Formula	Space group	Functional	Magnetic moment per atom [μ_B/atom]
TiCoGe	P-62m	PBEsol	0.05